## Ru_6 on TiN(111) whose next N layer is fully replaced by O, lowest form found, unreacted with the surface
RPBE results
remark: the same calculation in r2SCAN+rVV10 missed its lab check; rests on an intact structure that is metastable against reacting with the surface; an idealized termination
energy to split into adsorbed clusters of 4 and 2 atoms: 5.25 eV